formula & space group & case & theory & remark & result \\
\hline
pyrochlore Lu2Ti2O7 & - & uniaxial [001] strain of +0.5% & r²SCAN & - & strain energy per atom 0.281 meV per atom; uniaxial normal stress (compression negative) 1.585 GPa \\
NbTi2MoB4 & Amm2 & - & GGA-PBEsol & without LO-TO splitting & top zone-centre optical mode 723 cm^-1 \\
CdPbF6 & R-3 & (0001) plane strained biaxially by -1.5% & HSE & doubtful: it relaxed to a cell whose proportions differ from the given one's by over 8% & average volume per atom 17.4 A^3/atom \\
Hf2Al & P63/mmc & - & SevenNet-l3i5 (machine-learned potential) & - & ΔHf -0.29 eV/atom \\
AgCu2Br4 & I-4 & - & MS2 & - & density of states within about 0.2 eV of the Fermi energy 1.006 states/eV per atom \\
NbVMoO8 & Cm & - & PBEsol+U & - & mh* (harmonic average over directions) 2.211 m₀ \\
Rb2ZnI3Cl & Immm & - & DD-r2SCANH & - & theoretical lowest direct bandgap 3.977 eV \\
V2Ni2GeSi & P4mm & - & r²SCAN & - & ρ(300 K) 34.2 μΩ-cm \\
ScZnIn2 & P4/mmm & - & LDA & - & theoretical energy band gap 0.00 eV \\
FeB2O4 & C2/c & - & SCAN & not the ground state & theoretical energy band gap 0.40 eV \\
ScNiSi & P-62m & - & PET-OMat-S (machine-learned potential) & - & VRH shear modulus G 71.36 GPa; isotropic Young's modulus in the Voigt–Reuss–Hill (VRH) scheme 181.5 GPa; c11 218.7 GPa; c12 67.35 GPa; c13 107.5 GPa; c33 191.7 GPa \\
Zr2MnTi3Nb3Au3 & Cmm2 & - & GGA-PBEsol & - & density of states within about 0.4 eV of the Fermi energy 1.010 states/eV per atom; near-EF spin polarization 0.37 %; highest Γ-point phonon frequency of the simulation cell 251.9 cm^-1; largest on-site spin moment 2.233 Bohr magnetons; enthalpy of mixing ΔH_mix from the P4mm end members MnTiNbAu and ZrTiNbAu 34.01 meV per atom \\
AlBN2 & P-4m2 & under 10 GPa pressure & HSE & - & theoretical energy band gap 4.48 eV \\
CsRb2Ir3S6 & Cm & +2% biaxial strain in the (001) plane & HSE & - & lowest optical phonon frequency at Γ (imaginary shown as negative) 69.27 cm^-1 \\
WSi & P4/nmm & ε = +2% along [100], all other strain components zero & r²SCAN & without LO-TO splitting & top zone-centre optical mode 378 cm^-1 \\
Sr2CaB2O6 & C2/m & - & r²SCAN & - & average volume per atom 12.5 A^3/atom \\
In2GaAsSb2 & P3m1 & (0001) plane strained biaxially by +1.5% & HSEsol & - & theoretical energy band gap 0.00 eV \\
Na2GaI3 & Immm & - & GGA-PBEsol & - & lowest optical phonon frequency at Γ (imaginary shown as negative) 35.99 cm^-1; average ε∞ 4.956; directionally averaged long-wavelength refractive index 2.226 \\
ScAuF4 & P4/mmm & - & GGA-PBEsol & - & average volume per atom 12.8 A^3/atom \\
CaAu2GaGe & I4mm & - & GGA-PBEsol & - & density of states within about 0.2 eV of the Fermi energy 0.394 states/eV per atom; ħω_p (directional average) 5.717 eV; intraband plasma energy for polarisation parallel to the basal plane 5.444 eV; bare c-axis plasma frequency ωp,c 6.227 eV; ⟨ρλ⟩ (orientational average) 12.85 10⁻¹⁶ Ω m²; (ρλ)_ab 13.22 10⁻¹⁶ Ω m² \\
NaInTe2 & P-4m2 & - & r²SCAN & - & theoretical energy band gap 1.03 eV \\
TiNb2C2 & R-3m & - & r²SCAN & - & ΔHf -0.82 eV/atom \\
Ti2Si & Immm & on the lattice of Ti2Ga & r²SCAN & - & ρ(300 K) 34.4 μΩ-cm \\
Mg4Bi2AsPO12 & Amm2 & under 3 GPa pressure & HSE & - & theoretical energy band gap 5.00 eV \\